Simulation summary

Task: estimate the B3LYP-D4/C-PCM with no outer waters result for [Ru(NH₂OH)₃(H₂O)₃]³⁺(aq) (octahedral, doublet, ligand bound by 2 O on N and 1 amine N, protonated at O on N and amine N ×2; ligand, in any protonation state: hydroxylamine).
Answer: shortest bond length from Ru to the ligand's O on N 1.957 Å, longest bond length from Ru to the ligand's O on N 1.967 Å, bond distance between the ruthenium centre and the ligand's amine N atom 2.069 angstrom, r_min(Ru–O_water) 2.098 angstrom and longest Ru–O(H2O) bond 2.143 angstrom